Computed values

Within r2SCAN+rVV10, the reaction [C5H7O2]* + Hf(MeCp)2Me(OMe) → Me* + [C5H7O2]Hf(MeCp)2(OMe)* (Hf(MeCp)2Me(OMe) = methoxo(methyl)bis(methylcyclopentadienyl)hafnium) at a full inhibitor layer of acetylacetone (enol) (bound by Hacac → C5H7O2* + ½ H2; 2.7 per nm²) on bare W(110) (1.48 nm² cell) (remark: not checked against measurements; an unconfirmed saddle) is found to have a transition-state energy relative to the separated reactants of 2.18 eV and an activation energy from the adsorbed state of 3.00 eV.
Within r2SCAN+rVV10, the reaction O-H* + Hf(NMe2)4 → O-Hf(NMe2)3* + HNMe2 (Hf(NMe2)4 = tetrakis(dimethylamido)hafnium) at a full inhibitor layer of benzotriazole (bound by benzotriazole + OH* → C6H4N3* + H2O; 2.1 per nm²) on a-SiO$_{2}$ slab with 4.1 surface OH per nm² (1.45 nm² cell) (remark: not checked against measurements; one patch of a glass that a learned potential made; the slab has a lower form) is found to have a transition-state energy relative to the separated reactants of -0.41 eV, an activation energy from the adsorbed state of 0.45 eV, an E(adsorbed products) − E(separated reactants) of -2.09 eV and an energy of the separated products relative to the separated reactants of -1.42 eV.
The reaction [C5H7O2]* + RuCp2 → C5H5* + [C5H7O2]Ru(C5H5) (RuCp2 = bis(cyclopentadienyl)ruthenium) at a full inhibitor layer of acetylacetone (enol) (bound by Hacac + NH2* → C5H7O2* + NH3; 3.4 per nm²), less one molecule per cell, on amorphous Si$_{3}$N$_{4}$ with surface densities of 4.3 NH$_{2}$ and 4.3 NH per nm² (1.16 nm² cell) was studied in rev-vdW-DF2//r2SCAN+rVV10 (remark: not checked against measurements; from a constrained structure, not a true saddle; its edge-sharing tetrahedra may be unusually reactive; one patch of a glass that a learned potential made; the slab has a lower form), where its transition-state energy relative to the separated reactants equals 4.97 eV and its activation energy from the adsorbed state equals 5.62 eV.
The reaction [C6H4N3]* + Ru(tmm)(CO)3 → [C6H4N3]Ru(tmm)(CO)2* + CO (Ru(tmm)(CO)3 = tricarbonyl(trimethylenemethane)ruthenium) at a full inhibitor layer of benzotriazole (bound by benzotriazole → C6H4N3* + ½ H2; 5.0 per nm²), less one molecule per cell, on clean TiN(100) (1.78 nm² cell) was studied in rev-vdW-DF2//r2SCAN+rVV10 (remark: not checked against measurements; from a constrained structure, not a true saddle), where its transition-state energy relative to the separated reactants equals 4.94 eV and its activation energy from the adsorbed state equals 5.31 eV.
Within r2SCAN+rVV10, the reaction Ru(EtCp)2 → C14H17Ru* + H* (by C-H scission; Ru(EtCp)2 = bis(ethylcyclopentadienyl)ruthenium) at a full inhibitor layer of 1,2,4-triazole (bound by triazole → C2H3N3*; 3.8 per nm²) on bare Ru(0001) (1.57 nm² cell) (remark: not checked against measurements; an unconfirmed saddle; the inhibitors move aside, over an unknown barrier) is found to have a transition-state energy relative to the separated reactants of 0.16 eV, an activation energy from the adsorbed state of 1.05 eV and a transition-state energy difference between the inhibited and uninhibited surfaces (inhibited − uninhibited, each at its best site) of 2.45 eV.
The reaction MoO2(acac)2 → C10H13MoO6* + H* (by C-H scission; MoO2(acac)2 = bis(acetylacetonato)dioxomolybdenum) at a full inhibitor layer of bis(dimethylamino)dimethylsilane (bound by SiMe2(NMe2)2 → SiC6H17N2* + ½ H2; 2.0 per nm²), less one molecule per cell, on bare Mo(110) slab (1.54 nm² cell) was studied in rev-vdW-DF2//r2SCAN+rVV10 (remark: not checked against measurements), where its transition-state energy relative to the separated reactants equals -4.37 eV, its activation energy from the adsorbed state equals 0.67 eV, its transition-state energy difference between the inhibited and uninhibited surfaces (inhibited − uninhibited, each at its best site) equals 1.46 eV and its E(adsorbed products) − E(separated reactants) equals -5.12 eV.
The reaction O-H* + HfI4 → O-HfI3* + HI (first ligand exchange) on α-phase Al$_{2}$O$_{3}$(0001) surface after hydroxylation, with an areal density of bridging OH of 15.3 nm⁻² (1.37 nm² cell) was studied in RPBE//r2SCAN+rVV10 (remark: r2SCAN+rVV10 missed its lab check on barriers; a lower path may exist), where its transition-state energy relative to the separated reactants equals 0.90 eV and its activation energy of the reverse reaction starting from the adsorbed products equals 1.07 eV.